First-principles data

| Formula | System | Method | Remark | W 4f7/2 binding energy (referenced to the Fermi level, calibrated to one measured line) [eV] | W 4f7/2 relative binding energy (substrate line set to zero) [eV] |
|---|---|---|---|---|---|
| bare (110)-oriented tungsten surface | surface W atom (bonded to 10 W, and to Al of the adsorbate; level with the adsorbate-free surface's top heavy atom; W-W 2.65 to 3.27 Å, W-adsorbate Al 2.66 Å; one of 2 alike) beside the adsorbed product of the step AlCl3 → AlCl2* + Cl*, surface concentration Γ = 0.88 nm⁻² | RPBE ΔSCF on r2SCAN+rVV10 geometries | its lab check passed, but had no case like this; the product may have lower forms | 30.91 | -0.48 |